Simulation summary

r2SCAN+U+rVV10 run on monoclinic calcium titanium tungsten oxide (Ca2TiWO6) (space group P21/c, No. 14) finished: formation energy = -3.05 eV per atom